uncovered Cu(100) surface, etch step Cl2(g) → 2 Cl (each on 4 Cu) (Cl2 breaking its Cl-Cl bond), periodic surface cell, 1.01 nm² in area by RPBE//r2SCAN+rVV10 (remark: not checked against measurements) -> reaction energy (from the separated reactants to the product) -3.41 eV
layered hexagonal AlN co-doped with 4.17 cat% Ca and 4.17 cat% Si, held flat, zero stress, one Al$_{44}$Ca$_2$Si$_2$N$_{48}$ special quasirandom structure (SQS) by r2SCAN+rVV10 (remark: the same calculation in HSE06 missed its lab check) -> computed band gap (counting any defect levels) 3.63 eV